Computed values

Crystal, Functional, Remark, Result
gas-phase proton-transfer reaction SiCl₃NH₂ + NH₃ → SiCl₂(NH₂)₂ + HCl, transition-state theory with Eckart tunneling on ωB97M-V//ωB97X-D3(BJ), this method missed its lab check on rates, log10 of the ratio of reaction rate to collision rate at 100 °C in the high-pressure limit -10.1; log10 of the ratio of reaction rate to collision rate at 200 °C in the high-pressure limit -9.0; log10 of the ratio of reaction rate to collision rate at 300 °C in the high-pressure limit -8.3; log10 of the ratio of reaction rate to collision rate at 400 °C in the high-pressure limit -7.8
metathesis reaction Pt(CH₃)F₅ + Al(CH₃)₃ → Pt(CH₃)₂F₄ + Al(CH₃)₂F in the gas phase, transition-state theory with Eckart tunneling on ωB97M-V//ωB97X-D3(BJ), "not checked against measurements; in ωB97M-V at 300 °C it's limited by collisions, so only an upper bound; a species has a lower, rearranged form; a lower saddle may exist; needs a change of spin, so may be far slower; overstated, as the saddle lies below the reactants; the pair may be trapped as a complex; a path in another spin may be far faster; strong spin-orbit coupling is left out; a species is a high-lying triplet, not what would really form", "log10 of the reactive fraction of collisions (spin-triplet route, 100 °C, infinite-pressure limit) 0.0; log10 of the reactive fraction of collisions (spin-triplet route, 200 °C, infinite-pressure limit) 0.0; log10 of the reactive fraction of collisions (spin-triplet route, 300 °C, infinite-pressure limit) 0.0; log10 of the reactive fraction of collisions (spin-triplet route, 400 °C, infinite-pressure limit) 0.0"
the gas-phase protolysis Al(CH3)2Cl + CH3CH2OH → Al(CH3CH2O)(CH3)Cl + CH4, transition-state theory with Eckart tunneling on ωB97M-V//ωB97X-D3(BJ), "this method missed its lab check on rates; overstated, as the saddle lies below the reactants", log10 of the ratio of reaction rate to collision rate at 100 °C in the high-pressure limit -2.8; log10 of the ratio of reaction rate to collision rate at 200 °C in the high-pressure limit -3.4; log10 of the ratio of reaction rate to collision rate at 300 °C in the high-pressure limit -3.8; log10 of the ratio of reaction rate to collision rate at 400 °C in the high-pressure limit -4.1
addition reaction OsO₄ + CH₃OH → OsO₃(CH₃O)(OH) in the gas phase, transition-state theory with Eckart tunneling on ωB97M-V//ωB97X-D3(BJ), not checked against measurements; may be far slower at low pressure, log10 of the ratio of reaction rate to collision rate at 100 °C in the high-pressure limit -18.4; log10 of the ratio of reaction rate to collision rate at 200 °C in the high-pressure limit -15.5; log10 of the ratio of reaction rate to collision rate at 300 °C in the high-pressure limit -13.6; log10 of the ratio of reaction rate to collision rate at 400 °C in the high-pressure limit -12.2
gas-phase silylation Pt(MeCp)(CH3)3 + Si2Cl6 → Pt(SiCl3)(MeCp)(CH3)2 + SiCl3CH3, transition-state theory with Eckart tunneling on ωB97M-V//ωB97X-D3(BJ), "not checked against measurements; part of the path wasn't followed, so the barrier may be higher; a far lower saddle may exist", log10 of the ratio of reaction rate to collision rate at 100 °C in the high-pressure limit -34.4; log10 of the ratio of reaction rate to collision rate at 200 °C in the high-pressure limit -28.7; log10 of the ratio of reaction rate to collision rate at 300 °C in the high-pressure limit -24.9; log10 of the ratio of reaction rate to collision rate at 400 °C in the high-pressure limit -22.2
"CrO₂Cl₂ + CH₃ → CrO₂Cl + CH₃Cl (abstraction, gas phase)", transition-state theory with Eckart tunneling on ωB97M-V//ωB97X-D3(BJ), not checked against measurements, log10 of the ratio of reaction rate to collision rate at 100 °C in the high-pressure limit -3.9; log10 of the ratio of reaction rate to collision rate at 200 °C in the high-pressure limit -3.7; log10 of the ratio of reaction rate to collision rate at 300 °C in the high-pressure limit -3.6; log10 of the ratio of reaction rate to collision rate at 400 °C in the high-pressure limit -3.5
metathesis reaction Ga(CH₃)₃ + BBr₃ → Ga(CH₃)₂Br + BBr₂CH₃ in the gas phase, transition-state theory with Eckart tunneling on ωB97M-V//ωB97X-D3(BJ), not checked against measurements, log10 of the ratio of reaction rate to collision rate at 100 °C in the high-pressure limit -8.5; log10 of the ratio of reaction rate to collision rate at 200 °C in the high-pressure limit -7.9; log10 of the ratio of reaction rate to collision rate at 300 °C in the high-pressure limit -7.4; log10 of the ratio of reaction rate to collision rate at 400 °C in the high-pressure limit -7.1